Calculated properties

BaHfAs2 [C2/m] | DFT (LDA) | electronic DOS in a window of about ±0.4 eV centered on the Fermi energy 0.217 states/eV per atom
Hf4Bi5Sb3 [Fmm2] | HSE12s+SOC (remark: doubtful) | electronic DOS in a window of about ±0.4 eV centered on the Fermi energy 0.305 states/eV per atom
ZrW6B7 [P-1], two solute atoms near each other | DFT (r2SCAN) | electronic DOS in a window of about ±0.4 eV centered on the Fermi energy 0.345 states/eV per atom
NiCu2Al2 [R3m], aluminum-site tin (Sn(Al)) (next to 6 Al and 6 Cu), 1-in-14 replacement | HSE12s | electronic DOS in a window of about ±0.4 eV centered on the Fermi energy 0.292 states/eV per atom
Pt4InP [P4/mmm], neutral vacant phosphorus site (Va(P)), periodic cell with 24 atoms | DFT-PBEsol | electronic DOS in a window of about ±0.4 eV centered on the Fermi energy 0.448 states/eV per atom
L12 TiPt3, titanium-site gold (Au(Ti)), doped with 25% gold | DFT (LDA) | electronic DOS in a window of about ±0.4 eV centered on the Fermi energy 0.606 states/eV per atom
MnPt2Sn4 [R-3m], platinum-site cobalt (Co(Pt)), 1-in-8 replacement | r2SCAN+rVV10 | electronic DOS in a window of about ±0.4 eV centered on the Fermi energy 0.320 states/eV per atom | spin polarisation in the vicinity of the Fermi level 1.69 % | total spin magnetic moment of the cell 15.12 Bohr magnetons | largest on-site spin moment 3.983 Bohr magnetons
Ta4N5 [I4/m] | DFT (LDA) | electronic DOS in a window of about ±0.4 eV centered on the Fermi energy 0.195 states/eV per atom
Ti4N3 [Cmmm], neutral Ti interstitial, 28-atom cell | DFT-PBEsol | electronic DOS in a window of about ±0.4 eV centered on the Fermi energy 0.483 states/eV per atom
Fe9Pt2Ni [P4/mmm] | DFT-PBEsol | electronic DOS in a window of about ±0.4 eV centered on the Fermi energy 1.195 states/eV per atom | spin polarisation in the vicinity of the Fermi level -29.56 % | largest on-site spin moment 2.682 Bohr magnetons
TiSn2Pt2Se10 [C2/m] | optPBE-vdW | electronic DOS in a window of about ±0.4 eV centered on the Fermi energy 0.219 states/eV per atom
Sr2CuO3 [Immm], Sc substituting for Cu, 1 in 5 | hybrid DFT (HSE06) (remark: doubtful: the average over energy may be far from the value at the Fermi level itself, and can even change the other way) | electronic DOS in a window of about ±0.4 eV centered on the Fermi energy 0.112 states/eV per atom
BaSrMn2O5 [P4/mmm], neutral interstitial strontium (Sr(i)), periodic cell with 36 atoms | DFT-PBEsol (remark: not the ground state) | electronic DOS in a window of about ±0.4 eV centered on the Fermi energy 0.252 states/eV per atom | spin polarisation in the vicinity of the Fermi level 28.31 % | total spin magnetic moment of the cell 33.14 Bohr magnetons | largest on-site spin moment 3.340 Bohr magnetons
Ir2NiCu2Al3 [Cmm2], nickel-site palladium (Pd(Ni)), 1-in-4 replacement | hybrid DFT (HSE06) | electronic DOS in a window of about ±0.4 eV centered on the Fermi energy 0.321 states/eV per atom
BaPtGe3 [I4mm], platinum-site palladium (Pd(Pt)), 1-in-5 replacement | DFT-PBEsol | electronic DOS in a window of about ±0.4 eV centered on the Fermi energy 0.335 states/eV per atom
D019 MoCo3, cobalt-site lead (Pb(Co)), 1-in-18 replacement | hybrid DFT (HSE06) | electronic DOS in a window of about ±0.4 eV centered on the Fermi energy 0.452 states/eV per atom | spin polarisation in the vicinity of the Fermi level 7.20 % | total spin magnetic moment of the cell 32.49 Bohr magnetons | largest on-site spin moment 2.002 Bohr magnetons
ScIrBi [F-43m], neutral scandium-on-iridium antisite defect (Sc(Ir)), periodic cell with 24 atoms | DFT-PBEsol | electronic DOS in a window of about ±0.4 eV centered on the Fermi energy 0.724 states/eV per atom
BaPdN [P42/mmc] | DFT (r2SCAN) | electronic DOS in a window of about ±0.4 eV centered on the Fermi energy 0.423 states/eV per atom
Zr3TiMoC4 [Cm] | DFT (r2SCAN) | electronic DOS in a window of about ±0.4 eV centered on the Fermi energy 0.421 states/eV per atom | mixing energy relative to Ti4MoC4 and Zr4MoC4 in the I4/m structure 34.37 meV/atom
MgTi5N6 [C2/m], Zr substituting for Ti (site 3 of 3), 1 in 15 | hybrid DFT (HSE06) | electronic DOS in a window of about ±0.4 eV centered on the Fermi energy 0.240 states/eV per atom
Fe8Co2Ni5Pt [C2/m], two solute atoms far from each other | DFT (r2SCAN) | electronic DOS in a window of about ±0.4 eV centered on the Fermi energy 0.734 states/eV per atom | spin polarisation in the vicinity of the Fermi level -63.59 % | total spin magnetic moment of the cell 60.84 Bohr magnetons | largest on-site spin moment 3.079 Bohr magnetons
CoCN2 [P63/mmc], neutral vacant cobalt site (Va(Co)), periodic cell with 32 atoms | DFT (r2SCAN) | electronic DOS in a window of about ±0.4 eV centered on the Fermi energy 0.285 states/eV per atom
LaAg2SnGe [I4mm], germanium-site silicon (Si(Ge)), 1-in-5 replacement | DFT (r2SCAN) | electronic DOS in a window of about ±0.4 eV centered on the Fermi energy 0.260 states/eV per atom
Ni4Bi2Sb2AsP3 [P1] | DFT (r2SCAN) | electronic DOS in a window of about ±0.4 eV centered on the Fermi energy 0.374 states/eV per atom | mixing energy relative to Ni2BiSbAs2 and Ni2BiSbP2 in the P21 structure 7.756 meV/atom